1. an O vacancy holding one H in amorphous InGaZnO4 of low density (4.75 g/cm³), 24 sampled sites that can trap electrons, Fermi level at the conduction band minimum: HISS (remark: a learned potential made the glass; not checked against measurements) fraction of sites with stable charge state +1 62 %, fraction of sites with stable charge state -1 33 %, fraction of sites with stable charge state 0 4 %
2. H interstitial in amorphous In-Ga-Zn-O (In:Ga:Zn = 2:1:3), n = 28 electron-trap sites, EF = E_CBM: HSE06 (remark: a learned potential made the glass) fraction of sites with stable charge state +1 100 %